| Crystal | Space group | System | Method | Remark | Result |
|---|---|---|---|---|---|
| ZrO2 (zirconium dioxide) | No. 137 | under uniaxial strain of -1.6% in the [100] direction | PET-OMAD-S (machine-learned potential) | - | strain energy Es 2.225 meV atom⁻¹; stress along the uniaxial loading direction (positive for tension) -3.998 GPa |
| CsCl-type TaRu | - | - | DFT (PBE) | doubtful: the cell is unstable against strain in DFT | elastic tensor component C11 121.5 GPa; elastic tensor component C12 318.5 GPa; elastic tensor component C44 83.63 GPa |